Computed values

Within r2SCAN+rVV10, a single Co adatom on Mo(110) with 0.25 ML Pt substituted into the top layer (remark: functionals disagree on its spin; the added element's arrangement is assumed) is found to have a distance to the nearest Mo atom (at the easiest hop's saddle) of 2.32 Å, a height above the clean surface's outermost atom (at the easiest hop's saddle) of 1.82 Å, a Bader charge (at the easiest hop's saddle) of -0.13 e and a magnitude of its Hirshfeld spin moment (at the easiest hop's saddle) of 1.86 μB.